compound, symmetry, method, result, measured
La₃Ni, Pnma, DFT-r2SCAN, energy of formation -0.17 eV/atom, formation enthalpy = -52.1 kJ/mol
Rh₂CrSb, I4/mmm, DFT-r2SCAN, volume 15.2 Å³/atom, -
ordered Hf₀.₂₅Zr₀.₇₅Zn, P4/mmm, DFT-r2SCAN, field gradient Vzz (Hf) 1.48 ×10²¹ V/m²; field gradient's asymmetry (Hf) 0.00; quadrupole coupling size (Hf) 121 MHz; highest NQR line (Hf) 25.9 MHz, -
C₃H₇NO₂, P2₁2₁2₁, DFT-HSE06, calculated least direct gap 7.05 eV; calculated band gap with spin-orbit coupling 7.03 eV, -